Simulation summary

compound & space group & method & electron band mass [m_0] \\
\hline
Cs2PbNp3S8 & R3m & r2SCAN+rVV10 & 18.00 \\
Ba$_{2}$S$_{5}$ScY & Cmc2$_{1}$, No. 36 & r2SCAN+rVV10 & 0.54 \\
CaCrMg$_{14}$O$_{16}$ & Pmmm, No. 47 & r2SCAN+U & 2.30 \\
F$_{6}$LiMgMo & P$\bar{3}$1c, No. 163 & r2SCAN+U & 46.00 \\
KMnSn2Cl8 & P-1 & r2SCAN+U+rVV10 & 1.70 \\
α-O$_{4}$TeV & - & r2SCAN+U & 3.20 \\
Co2Mn3Sn(PO4)6 & P1 & r2SCAN+U & 6.30 \\
BrCl$_{5}$Cs$_{2}$Pb$_{2}$ & Amm2, No. 38 & r2SCAN+rVV10 & 0.32 \\
Cl$_{4}$CrH & C2/c, No. 15 & r2SCAN+U+rVV10 & 43.00 \\
V2CoRaNa2O8 & P-3, #147 & r2SCAN+U & 3.00 \\
AlAs$_{2}$RbZn & Cmme, No. 67 & r2SCAN+rVV10 & 0.34 \\
AlO$_{8}$Sr$_{4}$Ta & Cmmm, No. 65 & DFT-r2SCAN & 1.20 \\